First-principles data

* monoclinic Cu₂PdF₆ [P2₁]: r²SCAN V/N 12.2 Å^3/atom
* triclinic CsC₂N₃ [P1]: r2SCAN+rVV10 energy relative to competing phases 31 meV per atom
* rhombohedral MgBe₃SiC₃ [R3m]: r²SCAN magnetization M 0.00 Bohr magnetons per atom
* orthorhombic ZnCrO₄ [Cmcm]: r²SCAN calculated band-gap energy 2.24 eV
* monoclinic Na₂TcO₃ [C2/m]: r2SCAN+rVV10 largest atomic magnetic moment 1.70 μ_B, volume magnetization μ0M 0.00 T, energy of the lowest non-ferromagnetic order relative to the ferromagnetic state -41 meV per magnetic atom
* rhombohedral NaAcTc₂O₆ [R32]: r2SCAN+rVV10 largest atomic magnetic moment 1.46 μ_B, volume magnetization μ0M 0.00 T, energy of the lowest non-ferromagnetic order relative to the ferromagnetic state -372 meV per magnetic atom
* monoclinic Mg₂(CN₂)Cl₂ [C2/m], treated as non-magnetic: r²SCAN calculated minimum vertical gap between the valence and conduction bands 5.38 eV
* anti-Th3P4-type Gd₄Bi₃: r2SCAN+rVV10 largest atomic magnetic moment 7.41 μ_B, volume magnetization μ0M 1.72 T, unsigned degree of spin polarisation at EF 100 %, energy of the lowest non-ferromagnetic order relative to the ferromagnetic state 97 meV per magnetic atom